DFT results

Crystal	Space group	Theory	Result
Nb4VN5	I4/mmm	MACE-MPA-0 (machine-learned potential)	V/N 10.6 Å³/atom
Ba2SnTiO6	Fm-3m	PBE0	calculated bandgap energy 4.98 eV